Computed values

1. a bilayer of ZrSSe (Se-Zr-S from the bottom) on ZrSSe (S-Zr-Se from the bottom) midway between AbC AcB and AbC BaC stacking, sites lettered from the bottom, anions in capitals: DFT-LDA (remark: not checked against measurements) energy relative to AbC AcB stacking 14.14 meV per unit cell, interlayer spacing between the facing atomic planes 3.014 Å